r²SCAN+rVV10 run on 5-layer stack of WS2 in AbA BaB CbC BcB CbC stacking, sites lettered from the bottom, anions in capitals finished: a (constrained to the monolayer lattice constant aML) = 3.173 Å